α-quartz SiO₂ (P3₂21), sulfur substituting for oxygen neighboring fluorine at an interstitial site, charge +1, atom: F with 1 S at 1.63 Å, part of the defect; r²SCAN; net Bader charge on F in the ground state: -0.66 e
fluorinated monoclinic HfO2(-111), with 18.3 F per nm², surface F atom (bonded to 2 Hf; 0.9 Å below the surface's top heavy atom; one of 9 alike); r²SCAN on r²SCAN+rVV10 geometries (remark: the surface is metastable, as it has a lower form); net Bader charge of the fluorine atom in the ground state: -0.72 e; atoms-in-molecules (AIM) charge on F with the core vacancy present and its charge counted: -0.01 e; full span of initial-state F 1s XPS shifts within the set of like atoms (highest − lowest): 0.50 eV
α-Al2O3 (R-3c), C on Al's site next to F on O's site, charge 0, atom: F with 3 Al at 1.84 to 2.09 Å, part of the defect; r²SCAN; net Bader charge on F in the ground state: -0.92 e